We ran DFT (r2SCAN) on the Mg_Bi defect in Ba₂BiTaO₆ (C2/m) (1-in-4 replacement) and found that its energy of substitution is -2.87 eV.
We ran PET-OMAD-S (machine-learned potential) on the Pb_Al defect (site 1 of 3) in Ca₂MgAu₃Al₄ (C222) (1-in-12 replacement) and found that its energy of substitution is 1.26 eV.
We ran rMS-RPBEl on the Fe_Pd defect in Sc₂Pd₂Ag (P4/mbm) (1-in-12 replacement) (remark: doubtful: it includes the strain energy of another functional's geometry) and found that its energy of substitution is 2.14 eV.
We ran DFT (PBEsol) on the As_Te defect in HgZnSTe (P6₃mc) (1-in-8 replacement) and found that its energy of substitution is 1.10 eV.
We ran r2SCAN+SOC on the Nb_Mo defect (next to 2 V and 6 W) in VW₅Mo₆ (Immm) (1-in-12 replacement) (remark: doubtful: it includes the strain energy of another functional's geometry) and found that its energy of substitution is -0.05 eV.
We ran DFT (PBEsol) on Zn substituting for Ag (11-fold site) in Au2Ag7 (P-62m) (1 in 21) and found that its energy of substitution is -0.33 eV.
We ran PET-OMat-S (machine-learned potential) on the Ru_Co defect in Sc₄CoAl₃ (P4/mmm) (1-in-4 replacement) (remark: doubtful: it relaxed to a cell whose proportions differ from the given one's by over 8%) and found that its energy of substitution is -0.53 eV.
We ran r2SCAN+SOC on the Au_Mo defect in A15 Mo₃Ge (Pm3̄n) (1-in-24 replacement) (remark: doubtful: it includes the strain energy of another functional's geometry) and found that its energy of substitution is 2.63 eV.